First-principles data

r2SCAN+D3(BJ)-ATM predicts that A15 AuTi3 has a formation energy per atom of -0.40 eV per atom.

r2SCAN predicts that BaPtAs (space group P-6m2) has a density of electronic states g(E) within roughly 0.2 eV on either side of the Fermi level of 0.649 states/eV per atom and a ⟨v_F⟩ of 4.496 10⁵ m/s.

GW (G₀W₀@r2SCAN) gives Ag2Cu2S4Ti (space group I-42m, no. 121) a calculated minimum vertical band gap of 2.208 eV.

PET-OMAD-S (machine-learned potential) predicts that Ga3Ge4Zn (space group Imm2, no. 44) (remark: doubtful: it relaxed to a cell whose proportions differ from the given one's by over 8%) has a G_Hill of 5.70 GPa, a polycrystalline Young's modulus (Hill) of 16.59 GPa, a VRH Poisson's ratio of 0.455, a polycrystalline longitudinal sound velocity of 3.244 km/s, a polycrystalline transverse sound velocity of 0.935 km/s and a Debye temperature from elastic constants of 121.2 K.

r2SCAN gives Cu2InSb (space group R-3m, no. 166) an atomic volume of 19.3 Å3/atom.

HSE06 predicts that GaSnSr2 (space group Amm2, no. 38) has a density of electronic states g(E) within roughly 0.2 eV on either side of the Fermi level of 0.273 states/eV per atom and a ⟨v_F⟩ of 4.882 10⁵ m/s.

LDA predicts that Bi2CaO6 (space group P-31m, no. 162) has a formation energy per atom of -1.61 eV per atom.

PBEsol predicts that HgMg4O5 (space group C2/m, no. 12) has an atomic volume of 10.4 Å3/atom.